Simulation summary

We ran HSE06 ΔSCF on r2SCAN+rVV10 geometries on a surface Hf atom (bonded to 6 O, and to C of the adsorbate; 1.5 Å below the adsorbate-free surface's top heavy atom) beside intact adsorbed InMe3 on (-111)-oriented monoclinic HfO2 after surface hydroxylation (2.3 × 10¹⁴ terminal and 2.3 × 10¹⁴ bridging OH groups/cm²) (coverage 0.76 per nm²) (remark: its lab check passed, but had no case like this; less sure for a transition metal in a compound) and found that its E_B(Hf 4f7/2) − E_B(substrate Hf 4f7/2) is -0.04 eV.

When Al on Ni's site at the antiphase boundary on (110) in NiAl (space group Pm-3m) (with a shift of 1/2[1-11], after sliding sideways from the ideal structure) is calculated with PBEsol on r2SCAN geometries (remark: not checked against measurements), the segregation energy at the site closest to the fault plane (negative = bound) is -0.558 eV.